Calculated properties

Task: estimate the DFT-PBEsol result for ordered Zr₀.₆₂₅Ti₀.₃₇₅Se [Cm, #8] (remark: doubtful: the cell and its end members may not have kept one structure).
Answer: mixing enthalpy with respect to Pnma TiSe and Pnma ZrSe 43.58 meV atom⁻¹